First-principles data

harmonic transition-state theory on optB88-vdW//rev-vdW-DF2 run on *CH₃CH₂OH → *CH₃CHOH + *H on CH₂CHCHCH₂*-precovered Ru(0001), 2.0 CH₂CHCHCH₂* nm⁻², 1.02 nm² cell (remark: the same calculation in rev-vdW-DF2 missed its lab check on clean surfaces' barriers; any barrier to entering the layer is left out) finished: log10 of the reactive uptake coefficient at 300 °C, excluding site blocking by the layer = -4.2
harmonic transition-state theory on optB88-vdW//rev-vdW-DF2 run on reaction AlH3(N(CH3)3)* → AlH2(N(CH3)3)* + H* on Mo(110) precovered with 2.3 (Cp) per nm², 1.75 nm² cell (remark: the same calculation in rev-vdW-DF2 missed its lab check on clean surfaces' barriers; may be too fast, as any rise to the separated fragments isn't counted) finished: log10 of the reactive uptake coefficient at 300 °C, excluding site blocking by the layer = 0.0
harmonic transition-state theory on r2SCAN+rVV10//rev-vdW-DF2 run on reaction Ir(EtCp)(chd)* → Ir(cyclo[CH2CHCHCHCHCH])(EtCp)* + H* on Ir(111) precovered with 1.2 (EtCp) per nm², 1.61 nm² cell, chd: 1,3-cyclohexadiene (remark: the same calculation in rev-vdW-DF2 missed its lab check on clean surfaces' barriers; any barrier to entering the layer is left out; may be too fast, as any rise to the separated fragments isn't counted) finished: log10 of the reactive uptake coefficient at 300 °C, excluding site blocking by the layer = -0.1
harmonic transition-state theory on optB88-vdW//rev-vdW-DF2 run on reaction Rh(CH2CHCHCH2)(Cp)* → Rh(cyclo[CCHCHCHCH])(CH2CHCHCH2)* + H* on Rh(111) precovered with 10.2 O per nm², 1.57 nm² cell (remark: the same calculation in rev-vdW-DF2 missed its lab check on clean surfaces' barriers; only an estimate, as no saddle converged; may be too fast, as any rise to the separated fragments isn't counted) finished: log10 of the reactive uptake coefficient at 300 °C, excluding site blocking by the layer = 0.0